DFT results

compound & space group & case & experimental value & functional & calculated widest DOS gap near the Fermi level EF [eV] & calculated energy gap between occupied and unoccupied states [eV] \\
\hline
Be3 Se1 Te5 Zn3 & P3m1, #156 & Au_Be center (site 1 of 3), 1 in 9 & - & PBEsol+D3(BJ) & 0.958 & 0.000 \\
ordered Si₀.₅Ge₀.₅ & Pmma, #51 & Sn_Si center (site 3 of 3), 1 in 24 & Si0.5Ge0.5 (alloy, amorphous): optical gap 1.45 eV (film, hydrogenated a-Si,Ge:H, about 50 at.% Ge, glow discharge, Tauc plot) & HSE06 & 0.931 & 0.931 \\